Relaxed structures from a DFT study of the reaction Ga-O-H* + LaCp3 → Ga-O-La(C5H5)2* + CpH (next cycle's ligand exchange; following O-H* + GaMe3 → O-GaMe2* + CH4 and then O-GaMe2* + H2O → O-GaMe(OH)* + CH4 and then O-GaMe(OH)* + H2O → O-Ga(OH)2* + CH4; the grafted Ga is bonded to one O and one OH of the surface) on α-cristobalite SiO2(101) with 4.9 single silanols per nm²

They can include metastable forms, forms that only their symmetry keeps from distorting, and reference structures, such as a clean host or a free molecule. Many lattices were held, and may come from another functional. Learned potentials proposed many of the starting structures, and made any amorphous part.

A slab (15 C, 1 Ga, 32 H, 1 La, 66 O and 32 Si atoms), relaxed in r2SCAN+rVV10 with the first 40 atoms held:
147
Lattice="12.8567 0 0 -2.0524 12.6918 0 0 0 27.5" pbc="T T F"
H 7.08 2.814 6
H 3.353 5.987 6
H -0.375 9.16 6
H 8.755 12.333 6
H 1.73 0.184 6.474
H 10.859 3.357 6.474
H 7.132 6.53 6.474
H 3.405 9.703 6.474
O 5.86 1.102 7.332
O 2.133 4.275 7.332
O 11.262 7.448 7.332
O 7.535 10.621 7.332
Si 6.589 2.542 7.355
Si 2.862 5.715 7.355
Si -0.866 8.888 7.355
Si 8.264 12.061 7.355
Si 2.254 0.294 7.843
O 9.266 0.518 7.774
Si 11.383 3.467 7.843
O 5.539 3.691 7.774
Si 7.656 6.64 7.843
O 1.812 6.864 7.774
Si 3.929 9.813 7.843
O 10.942 10.037 7.774
O 0 2.816 7.898
O 9.129 5.989 7.898
O 5.402 9.162 7.898
O 1.675 12.335 7.898
Si 5.232 0.017 8.345
O 2.383 1.84 8.29
Si 1.505 3.19 8.345
O 11.512 5.013 8.29
Si 10.634 6.363 8.345
O 7.785 8.186 8.29
Si 6.907 9.536 8.345
O 4.058 11.358 8.29
O 7.806 2.577 8.414
O 4.078 5.75 8.414
O 0.351 8.923 8.414
O 9.48 12.096 8.414
Si 5.382 4.892 8.842
Si 1.651 8.063 8.847
Si 9.101 1.716 8.854
O 10.407 2.67 8.868
O 6.678 5.856 8.867
O 2.953 9.02 8.87
Si 10.782 11.242 8.853
O -0.771 12.194 8.867
O 5.239 0.673 9.818
O 1.545 3.811 9.834
O 10.659 7.001 9.829
O 6.905 10.188 9.827
O 8.868 1.126 10.339
O 5.216 4.284 10.327
O 1.466 7.438 10.328
O 10.598 10.687 10.362
Si 4.598 0.443 11.278
O 0.075 2.164 11.259
Si 0.884 3.565 11.283
O 9.255 5.327 11.274
Si 10.026 6.75 11.291
O 5.463 8.553 11.27
Si 6.265 9.967 11.289
O 1.777 11.708 11.269
O 3.586 1.651 11.637
O -0.125 4.787 11.602
O 9.007 7.953 11.645
O 5.254 11.157 11.683
Si 5.737 4.517 11.838
Si 9.409 1.313 11.856
Si 1.956 7.657 11.852
Si -1.753 10.891 11.888
O 10.873 0.651 11.995
O 7.193 3.886 12.104
O 3.434 7.042 12.116
O -0.283 10.263 12.105
O 9.579 2.879 12.217
O 5.87 6.1 12.152
O 2.09 9.228 12.183
Si 4.981 7.425 12.315
O -1.653 12.444 12.324
O 5.787 0.497 12.371
Si 12.378 1.114 12.368
O 2.037 3.586 12.421
Si 8.743 4.25 12.38
O 11.2 6.779 12.405
O 7.448 9.937 12.389
Si 1.274 10.621 12.37
Si 3.402 2.796 12.775
O 4.667 3.809 12.812
Si -0.351 5.892 12.767
O 0.931 6.889 12.839
Si 8.78 9.106 12.762
O 10.062 10.089 12.838
Si 5.025 12.309 12.818
O 8.383 0.574 12.866
O 12.485 1.877 13.796
O 1.571 11.17 13.844
O 8.932 4.864 13.87
O 5.19 7.996 13.853
H 6.109 8.112 14.145
H 9.839 4.887 14.208
O -0.678 5.15 14.174
O 8.42 8.465 14.216
O 3.222 2.168 14.257
H -0.356 4.244 14.277
O 4.687 11.671 14.256
H -0.872 9.18 14.367
H -0.078 1.354 14.566
H 9.073 7.894 14.637
H 4.136 8.765 14.743
H 1.859 0.239 14.816
H 4.014 2.032 14.781
Ga 3.07 11.14 14.848
H 10.519 11.316 15.026
H 1.291 7.89 15.218
O 3.511 9.296 15.328
C -0.716 8.802 15.369
H 2.724 8.771 15.556
C 1.227 0.123 15.686
C 10.915 11.956 15.804
C 0.476 8.212 15.859
C 11.191 8.765 16.409
H 10.184 9.16 16.365
O 2.359 11.669 16.442
C 1.418 0.764 16.938
C 10.43 12.049 17.129
H 2.19 1.487 17.169
C 0.263 7.822 17.199
H 2.974 11.729 17.18
La 0.111 10.764 17.386
C -1.058 8.173 17.543
H 9.572 11.526 17.531
C 0.426 0.294 17.821
H 0.976 7.318 17.838
H 11.324 8.002 18.5
H 0.291 0.599 18.85
H 2.778 9.406 19.223
H 2.871 12.104 19.226
C 1.965 10.074 19.48
C 2.009 11.491 19.463
C 0.692 9.691 19.947
C 0.762 11.977 19.895
H 2.542 0.326 19.999
H 0.351 8.676 20.097
C -0.062 10.863 20.185
H -1.076 10.903 20.564

A slab (15 C, 1 Ga, 32 H, 1 La, 66 O and 32 Si atoms), relaxed in r2SCAN+rVV10 with the first 40 atoms held:
147
Lattice="12.8567 0 0 -2.0524 12.6918 0 0 0 27.5" pbc="T T F"
H 7.08 2.814 6
H 3.353 5.987 6
H -0.375 9.16 6
H 8.755 12.333 6
H 1.73 0.184 6.474
H 10.859 3.357 6.474
H 7.132 6.53 6.474
H 3.405 9.703 6.474
O 5.86 1.102 7.332
O 2.133 4.275 7.332
O 11.262 7.448 7.332
O 7.535 10.621 7.332
Si 6.589 2.542 7.355
Si 2.862 5.715 7.355
Si -0.866 8.888 7.355
Si 8.264 12.061 7.355
Si 2.254 0.294 7.843
O 9.266 0.518 7.774
Si 11.383 3.467 7.843
O 5.539 3.691 7.774
Si 7.656 6.64 7.843
O 1.812 6.864 7.774
Si 3.929 9.813 7.843
O 10.942 10.037 7.774
O 0 2.816 7.898
O 9.129 5.989 7.898
O 5.402 9.162 7.898
O 1.675 12.335 7.898
Si 5.232 0.017 8.345
O 2.383 1.84 8.29
Si 1.505 3.19 8.345
O 11.512 5.013 8.29
Si 10.634 6.363 8.345
O 7.785 8.186 8.29
Si 6.907 9.536 8.345
O 4.058 11.358 8.29
O 7.806 2.577 8.414
O 4.078 5.75 8.414
O 0.351 8.923 8.414
O 9.48 12.096 8.414
Si 1.647 8.062 8.849
Si 9.101 1.72 8.851
O 10.41 2.668 8.867
Si 5.38 4.894 8.851
O 6.681 5.851 8.865
O 2.953 9.015 8.869
Si 10.782 11.24 8.858
O -0.772 12.194 8.866
O 5.232 0.66 9.826
O 1.565 3.81 9.831
O 10.681 7.009 9.821
O 6.934 10.145 9.841
O 8.854 1.163 10.345
O 1.415 7.455 10.328
O 5.202 4.326 10.35
O 10.604 10.691 10.371
O 0.119 2.127 11.235
O 9.244 5.305 11.199
Si 4.599 0.405 11.286
Si 0.912 3.538 11.277
Si 10.018 6.727 11.257
O 5.45 8.53 11.301
Si 6.279 9.923 11.297
O 1.781 11.667 11.267
O -0.132 4.738 11.58
O 8.991 7.92 11.609
O 5.306 11.163 11.628
O 3.586 1.599 11.679
Si 9.398 1.347 11.858
Si 5.693 4.544 11.878
Si 1.921 7.642 11.851
Si 11.082 10.872 11.912
O 10.865 0.692 11.968
O 3.387 6.995 12.038
O 7.168 3.928 12.111
O 2.053 9.202 12.228
O -0.301 10.263 12.151
O 9.55 2.907 12.265
O 5.805 6.111 12.266
O 5.789 0.436 12.382
Si 12.375 1.115 12.352
O 2.05 3.573 12.422
Si 8.716 4.286 12.351
O 11.173 6.718 12.393
Si 4.898 7.445 12.375
O 7.441 9.88 12.426
Si 1.264 10.61 12.394
O -1.693 12.426 12.36
Si -0.364 5.841 12.736
Si 3.393 2.749 12.816
O 4.657 3.763 12.831
O 0.889 6.865 12.836
Si 8.78 9.036 12.766
O 10.037 10.052 12.844
Si 5.065 12.277 12.785
O 8.386 0.587 12.862
O 12.454 1.909 13.772
O 8.929 5.007 13.805
O 4.922 8.072 13.88
O 1.56 11.199 13.856
H -0.426 4.156 14.197
H 9.831 4.97 14.155
O -0.674 5.092 14.151
H 8.596 7.332 14.192
O 8.566 8.298 14.201
H 5.738 8.497 14.167
O 4.769 11.59 14.208
O 3.146 2.153 14.289
H -0.051 1.42 14.536
H 1.691 0.173 14.571
H 11.229 7.883 14.593
H 3.719 1.492 14.719
Ga 3.089 11.438 14.83
H 0.794 8.807 15.133
H 10.99 10.781 15.334
C 1.21 0.055 15.532
H 0.756 7.133 15.609
C -1.186 8.07 15.562
O 4.514 0.217 15.838
C 0.283 8.105 15.813
C -1.601 11.633 15.946
H 3.186 9.34 16.044
O 2.857 10.227 16.218
H 5.225 0.683 16.29
C 1.327 0.943 16.635
H 1.858 1.887 16.623
C 11.011 8.372 16.699
H 9.937 8.455 16.807
C 0.382 8.476 17.261
La 0.872 11.432 17.275
C 10.907 11.825 17.305
C 0.631 0.375 17.722
H 1.303 8.489 17.835
C -0.875 8.617 17.756
H 10.3 11.159 17.906
H 0.52 0.816 18.703
H 5.699 0.046 18.812
H -1.13 8.841 18.787
H 3.414 10.104 19.21
C 2.767 12.231 19.189
C 2.651 10.843 19.413
H 3.376 1.209 19.524
C 3.599 0.15 19.564
C 1.359 10.593 19.927
C 0.677 11.827 20.024
H 0.969 9.628 20.224
H -0.327 11.97 20.398

A slab (15 C, 1 Ga, 32 H, 1 La, 66 O and 32 Si atoms), relaxed in r2SCAN+rVV10 with the first 40 atoms held:
147
Lattice="12.8567 0 0 -2.0524 12.6918 0 0 0 27.5" pbc="T T F"
H 7.08 2.814 6
H 3.353 5.987 6
H -0.375 9.16 6
H 8.755 12.333 6
H 1.73 0.184 6.474
H 10.859 3.357 6.474
H 7.132 6.53 6.474
H 3.405 9.703 6.474
O 5.86 1.102 7.332
O 2.133 4.275 7.332
O 11.262 7.448 7.332
O 7.535 10.621 7.332
Si 6.589 2.542 7.355
Si 2.862 5.715 7.355
Si -0.866 8.888 7.355
Si 8.264 12.061 7.355
Si 2.254 0.294 7.843
O 9.266 0.518 7.774
Si 11.383 3.467 7.843
O 5.539 3.691 7.774
Si 7.656 6.64 7.843
O 1.812 6.864 7.774
Si 3.929 9.813 7.843
O 10.942 10.037 7.774
O 0 2.816 7.898
O 9.129 5.989 7.898
O 5.402 9.162 7.898
O 1.675 12.335 7.898
Si 5.232 0.017 8.345
O 2.383 1.84 8.29
Si 1.505 3.19 8.345
O 11.512 5.013 8.29
Si 10.634 6.363 8.345
O 7.785 8.186 8.29
Si 6.907 9.536 8.345
O 4.058 11.358 8.29
O 7.806 2.577 8.414
O 4.078 5.75 8.414
O 0.351 8.923 8.414
O 9.48 12.096 8.414
Si 5.377 4.894 8.846
Si 1.652 8.066 8.845
Si 9.105 1.72 8.854
O 10.409 2.674 8.865
O 6.681 5.848 8.867
O 2.955 9.021 8.867
Si 10.78 11.236 8.858
O -0.775 12.193 8.865
O 5.24 0.669 9.819
O 1.516 3.819 9.837
O 10.668 6.99 9.83
O 6.942 10.172 9.823
O 5.152 4.333 10.341
O 1.473 7.463 10.334
O 8.905 1.153 10.352
O 10.595 10.65 10.353
Si 4.592 0.425 11.272
O 0.104 2.163 11.294
Si 0.88 3.584 11.302
O 9.256 5.336 11.303
Si 10.036 6.752 11.293
O 5.526 8.521 11.29
Si 6.298 9.95 11.278
O 1.752 11.703 11.259
O 3.59 1.631 11.646
O 9.01 7.959 11.615
O 5.268 11.151 11.582
O -0.122 4.801 11.661
Si 1.978 7.695 11.849
Si 9.416 1.342 11.879
Si 5.702 4.517 11.85
Si 11.097 10.847 11.885
O 7.165 3.863 11.984
O 10.884 0.705 12.068
O 3.448 7.066 12.102
O -0.286 10.22 12.096
O 2.123 9.262 12.204
O 9.532 2.898 12.297
O 5.847 6.081 12.254
O -1.64 12.413 12.256
O 5.78 0.442 12.371
Si 12.416 1.089 12.387
O 2.051 3.593 12.421
Si 8.68 4.27 12.38
O 11.208 6.784 12.405
Si 4.989 7.437 12.36
O 7.47 9.972 12.387
Si 1.253 10.626 12.372
O 8.385 0.546 12.837
Si 3.389 2.771 12.784
O 4.664 3.764 12.829
Si -0.317 5.946 12.8
O 0.95 6.956 12.846
Si 8.773 9.084 12.758
Si 5.051 12.259 12.75
O 10.059 10.062 12.853
O 8.838 4.993 13.828
O 1.519 11.202 13.85
O 12.525 1.711 13.882
O 5.13 8.077 13.88
H 6.459 2.044 14.128
H 0.552 1.875 14.234
H 6.043 8.22 14.184
O 8.378 8.36 14.164
O 4.745 11.547 14.156
O 3.113 2.129 14.252
O -0.432 5.333 14.29
H 8.758 7.49 14.338
H 11.695 4.73 14.465
H 8.58 4.457 14.601
H 3.824 1.66 14.705
H 4.029 8.963 14.767
Ga 3.068 11.329 14.77
C 6.844 2.565 14.994
H 8.927 1.785 15.162
H 2.507 8.897 15.193
O 3.31 9.428 15.295
C 8.153 2.452 15.518
H 5.126 3.856 15.586
C 6.145 3.53 15.757
H 6.711 11.951 15.946
O 2.805 12.548 16.105
H 1.921 12.534 16.488
C 8.258 3.346 16.613
C 7.017 4.012 16.755
C 6.441 12.048 16.99
H 9.136 3.498 17.229
H 4.816 10.535 17.221
La 6.481 1.282 17.544
H 6.781 4.759 17.502
H 9.887 0.922 17.734
H 2.97 1.626 17.683
C 5.434 11.311 17.656
C 9.077 0.232 17.929
H 4.268 3.906 18.171
C 3.773 1.752 18.401
C 4.441 2.962 18.669
C 5.391 11.734 19
C 8.423 0.048 19.17
C 4.284 0.762 19.279
H 1.909 12.422 19.341
C 5.375 2.725 19.703
H 4.73 11.353 19.768
H 8.654 0.563 20.094
C 5.264 1.369 20.09
H 6.029 3.463 20.151
H 5.834 0.884 20.87

A slab (15 C, 1 Ga, 32 H, 1 La, 66 O and 32 Si atoms), relaxed in r2SCAN+rVV10 with the first 40 atoms held:
147
Lattice="12.8567 0 0 -2.0524 12.6918 0 0 0 27.5" pbc="T T F"
H 7.08 2.814 6
H 3.353 5.987 6
H -0.375 9.16 6
H 8.755 12.333 6
H 1.73 0.184 6.474
H 10.859 3.357 6.474
H 7.132 6.53 6.474
H 3.405 9.703 6.474
O 5.86 1.102 7.332
O 2.133 4.275 7.332
O 11.262 7.448 7.332
O 7.535 10.621 7.332
Si 6.589 2.542 7.355
Si 2.862 5.715 7.355
Si -0.866 8.888 7.355
Si 8.264 12.061 7.355
Si 2.254 0.294 7.843
O 9.266 0.518 7.774
Si 11.383 3.467 7.843
O 5.539 3.691 7.774
Si 7.656 6.64 7.843
O 1.812 6.864 7.774
Si 3.929 9.813 7.843
O 10.942 10.037 7.774
O 0 2.816 7.898
O 9.129 5.989 7.898
O 5.402 9.162 7.898
O 1.675 12.335 7.898
Si 5.232 0.017 8.345
O 2.383 1.84 8.29
Si 1.505 3.19 8.345
O 11.512 5.013 8.29
Si 10.634 6.363 8.345
O 7.785 8.186 8.29
Si 6.907 9.536 8.345
O 4.058 11.358 8.29
O 7.806 2.577 8.414
O 4.078 5.75 8.414
O 0.351 8.923 8.414
O 9.48 12.096 8.414
Si 5.381 4.891 8.843
Si 1.652 8.062 8.848
Si 9.101 1.716 8.854
O 10.407 2.67 8.866
O 6.677 5.856 8.865
O 2.953 9.021 8.868
Si 10.782 11.242 8.852
O -0.773 12.196 8.866
O 5.225 0.681 9.814
O 1.541 3.823 9.828
O 10.657 7.007 9.827
O 6.902 10.195 9.824
O 8.876 1.127 10.341
O 5.215 4.279 10.325
O 1.482 7.433 10.329
O 10.608 10.678 10.357
Si 4.598 0.465 11.283
O 0.071 2.197 11.269
Si 0.887 3.596 11.281
O 9.262 5.341 11.283
Si 10.028 6.766 11.291
O 5.471 8.561 11.269
Si 6.266 9.98 11.288
O 1.77 11.731 11.283
O -0.12 4.82 11.597
O 9.012 7.973 11.644
O 3.584 1.667 11.653
O 5.254 11.165 11.689
Si 5.738 4.514 11.837
Si 9.412 1.32 11.859
Si 1.972 7.669 11.85
Si -1.742 10.896 11.88
O 10.879 0.662 12.004
O 7.199 3.887 12.09
O 5.882 6.1 12.132
O 3.447 7.056 12.133
O -0.274 10.271 12.119
O 9.585 2.887 12.214
O 2.107 9.243 12.156
Si 5.001 7.426 12.312
O -1.639 12.457 12.288
O 5.8 0.513 12.356
Si 12.388 1.123 12.357
O 2.044 3.624 12.411
Si 8.744 4.256 12.379
O 11.205 6.808 12.402
O 7.455 9.957 12.383
Si 1.287 10.627 12.372
Si 3.401 2.816 12.792
O 4.669 3.819 12.816
Si -0.345 5.924 12.763
O 0.939 6.918 12.844
Si 8.785 9.126 12.759
O 10.066 10.112 12.84
Si 5.024 12.321 12.821
O 8.39 0.578 12.869
O 12.537 1.855 13.802
O 8.925 4.866 13.873
O 5.241 7.987 13.851
O 1.59 11.148 13.856
H 6.167 8.089 14.132
H 9.829 4.898 14.214
O -0.679 5.187 14.173
O 8.423 8.487 14.215
O 3.302 2.218 14.288
H -0.33 4.295 14.3
O 4.682 11.683 14.26
H -1.003 9.334 14.448
H -0.155 1.271 14.566
H 2.449 1.89 14.598
H 9.078 7.922 14.641
H 4.213 8.761 14.726
H -0.058 12.589 14.665
Ga 3.08 11.136 14.873
H 10.435 11.425 15.125
H 1.2 8.082 15.22
O 3.579 9.288 15.309
C -0.829 8.92 15.432
C 1.384 0.044 15.548
H 2.84 8.733 15.599
C -1.904 12.094 15.801
C 0.372 8.323 15.877
C 11.098 8.851 16.493
H 10.086 9.237 16.478
O 2.361 11.528 16.506
C 1.724 0.807 16.699
H 2.623 1.398 16.827
C 10.547 12.435 17.112
C 0.19 7.889 17.209
H 2.989 11.669 17.221
La 0.07 10.803 17.446
C -1.127 8.218 17.59
H 9.634 12.113 17.598
C 0.706 0.624 17.653
H 0.915 7.364 17.818
H 11.272 8.002 18.546
H 0.666 1.078 18.634
H 3.02 11.503 19.329
C 1.998 11.225 19.565
H 2.109 9 19.655
H 3.041 0.506 19.771
C 1.527 9.906 19.756
C 0.94 12.118 19.825
C 0.175 9.987 20.153
C -0.192 11.351 20.187
H -0.464 9.151 20.405
H -1.161 11.742 20.47

A slab (15 C, 1 Ga, 32 H, 1 La, 66 O and 32 Si atoms), relaxed in r2SCAN+rVV10 with the first 40 atoms held:
147
Lattice="12.8567 0 0 -2.0524 12.6918 0 0 0 27.5" pbc="T T F"
H 7.08 2.814 6
H 3.353 5.987 6
H -0.375 9.16 6
H 8.755 12.333 6
H 1.73 0.184 6.474
H 10.859 3.357 6.474
H 7.132 6.53 6.474
H 3.405 9.703 6.474
O 5.86 1.102 7.332
O 2.133 4.275 7.332
O 11.262 7.448 7.332
O 7.535 10.621 7.332
Si 6.589 2.542 7.355
Si 2.862 5.715 7.355
Si -0.866 8.888 7.355
Si 8.264 12.061 7.355
Si 2.254 0.294 7.843
O 9.266 0.518 7.774
Si 11.383 3.467 7.843
O 5.539 3.691 7.774
Si 7.656 6.64 7.843
O 1.812 6.864 7.774
Si 3.929 9.813 7.843
O 10.942 10.037 7.774
O 0 2.816 7.898
O 9.129 5.989 7.898
O 5.402 9.162 7.898
O 1.675 12.335 7.898
Si 5.232 0.017 8.345
O 2.383 1.84 8.29
Si 1.505 3.19 8.345
O 11.512 5.013 8.29
Si 10.634 6.363 8.345
O 7.785 8.186 8.29
Si 6.907 9.536 8.345
O 4.058 11.358 8.29
O 7.806 2.577 8.414
O 4.078 5.75 8.414
O 0.351 8.923 8.414
O 9.48 12.096 8.414
Si 5.381 4.891 8.844
Si 1.652 8.064 8.847
Si 9.101 1.716 8.855
O 10.407 2.67 8.866
O 6.677 5.856 8.865
O 2.953 9.021 8.868
Si 10.782 11.241 8.853
O -0.774 12.196 8.866
O 5.231 0.684 9.811
O 1.532 3.82 9.83
O 10.661 7.008 9.825
O 6.899 10.197 9.823
O 8.876 1.129 10.342
O 5.216 4.281 10.327
O 1.48 7.443 10.331
O 10.609 10.674 10.359
O 1.766 11.72 11.25
Si 4.591 0.456 11.273
O 0.066 2.188 11.276
Si 0.879 3.588 11.284
O 9.263 5.333 11.27
Si 10.026 6.76 11.285
O 5.478 8.554 11.264
Si 6.263 9.977 11.287
O 3.573 1.656 11.637
O -0.13 4.809 11.605
O 9.002 7.961 11.635
O 5.246 11.156 11.695
Si 5.733 4.509 11.842
Si 9.404 1.319 11.864
Si 1.968 7.672 11.854
Si -1.747 10.886 11.886
O 10.87 0.66 12.015
O 7.197 3.892 12.099
O 5.871 6.094 12.147
O 3.445 7.063 12.132
O -0.277 10.269 12.127
O 9.578 2.885 12.224
O 2.097 9.245 12.182
Si 4.999 7.428 12.314
O -1.651 12.446 12.295
O 5.786 0.501 12.354
Si 12.382 1.115 12.365
O 2.041 3.617 12.408
Si 8.744 4.259 12.377
O 11.199 6.806 12.4
O 7.455 9.959 12.38
Si 1.283 10.639 12.364
Si 3.394 2.799 12.782
O 4.665 3.799 12.814
Si -0.351 5.922 12.763
O 0.938 6.906 12.837
Si 8.776 9.113 12.751
O 10.06 10.094 12.84
Si 5.012 12.316 12.824
O 8.376 0.577 12.867
O 12.539 1.843 13.811
O 5.239 8.001 13.847
O 1.597 11.208 13.827
O 8.942 4.889 13.862
H 6.165 8.117 14.124
H 9.848 4.893 14.202
O -0.698 5.201 14.179
O 8.405 8.458 14.2
O 3.286 2.184 14.271
H -0.313 4.331 14.341
O 4.672 11.685 14.266
H 8.984 7.772 14.55
H -0.156 1.261 14.577
H 2.429 1.852 14.565
H 4.196 8.776 14.705
H -0.215 12.479 14.658
H 1.008 8.735 14.769
H 11.315 9.381 14.799
Ga 3.062 11.151 14.877
O 3.54 9.286 15.277
H 10.283 11.402 15.36
C 0.366 8.628 15.634
H 2.814 8.711 15.555
C -1.004 8.946 15.63
C -0.757 12.681 15.574
C 10.874 12.084 15.958
O 2.371 11.554 16.519
C 1.735 0.808 16.652
H 2.654 1.38 16.684
C 0.692 8.072 16.896
C 11.323 8.594 16.893
H 1.654 7.685 17.215
H 10.291 8.711 17.207
H 3.019 11.699 17.215
C 10.576 12.508 17.272
La 0.09 10.842 17.516
C 0.788 0.705 17.687
C -0.488 8.045 17.669
H 9.697 12.236 17.844
H 0.837 1.214 18.64
H -0.574 7.663 18.677
H 3.072 11.183 19.39
C 2.021 11.081 19.635
H 3.372 0.505 19.735
H 1.785 8.875 19.826
C 1.107 12.141 19.839
C 1.353 9.865 19.889
C -0.126 11.575 20.228
C 0.023 10.17 20.254
H -0.741 9.456 20.532
H -1.028 12.12 20.475

A slab (15 C, 1 Ga, 32 H, 1 La, 66 O and 32 Si atoms), relaxed in r2SCAN+rVV10 with the first 40 atoms held:
147
Lattice="12.8567 0 0 -2.0524 12.6918 0 0 0 27.5" pbc="T T F"
H 7.08 2.814 6
H 3.353 5.987 6
H -0.375 9.16 6
H 8.755 12.333 6
H 1.73 0.184 6.474
H 10.859 3.357 6.474
H 7.132 6.53 6.474
H 3.405 9.703 6.474
O 5.86 1.102 7.332
O 2.133 4.275 7.332
O 11.262 7.448 7.332
O 7.535 10.621 7.332
Si 6.589 2.542 7.355
Si 2.862 5.715 7.355
Si -0.866 8.888 7.355
Si 8.264 12.061 7.355
Si 2.254 0.294 7.843
O 9.266 0.518 7.774
Si 11.383 3.467 7.843
O 5.539 3.691 7.774
Si 7.656 6.64 7.843
O 1.812 6.864 7.774
Si 3.929 9.813 7.843
O 10.942 10.037 7.774
O 0 2.816 7.898
O 9.129 5.989 7.898
O 5.402 9.162 7.898
O 1.675 12.335 7.898
Si 5.232 0.017 8.345
O 2.383 1.84 8.29
Si 1.505 3.19 8.345
O 11.512 5.013 8.29
Si 10.634 6.363 8.345
O 7.785 8.186 8.29
Si 6.907 9.536 8.345
O 4.058 11.358 8.29
O 7.806 2.577 8.414
O 4.078 5.75 8.414
O 0.351 8.923 8.414
O 9.48 12.096 8.414
Si 1.648 8.064 8.849
Si 10.781 11.241 8.844
Si 9.107 1.718 8.854
O 10.407 2.675 8.867
Si 5.376 4.892 8.856
O 6.681 5.847 8.867
O 2.956 9.015 8.869
O -0.773 12.194 8.865
O 5.259 0.695 9.812
O 1.554 3.832 9.819
O 10.625 6.99 9.836
O 6.947 10.129 9.851
O 1.425 7.478 10.338
O 10.57 10.662 10.33
O 8.934 1.118 10.35
O 5.169 4.332 10.358
O 1.833 11.602 11.09
Si 4.579 0.368 11.238
O 0.085 2.148 11.201
Si 0.886 3.555 11.255
O 9.232 5.323 11.31
Si 10.007 6.747 11.309
O 5.531 8.429 11.288
Si 6.329 9.837 11.308
O -0.134 4.762 11.582
O 3.545 1.52 11.669
O 9.009 7.951 11.706
O 5.283 11.034 11.653
Si -1.73 10.872 11.835
Si 9.445 1.323 11.876
Si 5.668 4.462 11.895
Si 1.941 7.649 11.86
O 3.414 7.012 12.029
O -0.263 10.218 11.972
O 10.913 0.709 12.127
O 7.148 3.847 12.061
O -1.583 12.435 12.212
O 9.532 2.881 12.262
O 2.09 9.208 12.266
Si 1.274 10.614 12.266
O 5.773 0.372 12.351
Si 12.466 1.101 12.353
O 2.039 3.55 12.384
Si 8.675 4.249 12.395
O 5.775 6.013 12.363
O 11.206 6.761 12.396
Si 4.937 7.387 12.382
O 7.455 9.868 12.465
Si -0.355 5.865 12.745
Si 5.055 12.246 12.677
O 8.39 0.506 12.823
Si 3.339 2.677 12.805
O 4.645 3.636 12.831
O 0.928 6.854 12.841
Si 8.845 9.104 12.843
O 10.083 10.137 12.812
O 1.509 11.394 13.636
O -0.157 1.789 13.811
O 8.77 4.843 13.896
O 5.018 8.104 13.859
O -0.697 5.117 14.15
H 0.747 1.739 14.163
O 2.955 2.062 14.242
H 9.646 5.044 14.245
H -0.176 8.72 14.207
O 4.649 11.542 14.162
H -0.387 4.208 14.256
O 8.669 8.513 14.334
H 5.733 7.8 14.43
H 5.156 10.754 14.408
H 3.571 1.51 14.775
H 9.461 8.476 14.896
Ga 2.733 11.464 14.938
C -0.64 8.982 15.149
H 2.956 6.871 15.231
H 3.219 9.171 15.246
H -0.389 11.198 15.242
O 4.573 0.391 15.672
C -0.743 10.284 15.703
O 2.929 9.889 15.827
H 11.498 7.011 15.899
H 0.631 5.794 15.969
C -1.284 8.082 16.028
C 2.611 6.754 16.253
H 4.948 0.548 16.542
C 1.39 6.166 16.64
C -1.445 10.185 16.92
C 11.093 8.826 17.137
C 3.323 7.102 17.429
La 1.118 8.902 17.42
H 4.3 7.568 17.472
H -1.692 11.008 17.577
H 10.552 8.425 17.986
C 1.336 6.162 18.052
H 3.342 11.494 18.135
H 0.75 12.264 18.151
C 2.54 6.725 18.538
H 0.532 5.759 18.657
C 2.536 11.04 18.699
C 1.18 11.443 18.711
H 2.81 6.85 19.578
C 2.68 9.939 19.567
C 0.487 10.589 19.598
H 3.6 9.407 19.772
H -0.565 10.644 19.842
C 1.411 9.657 20.122
H 1.19 8.879 20.842
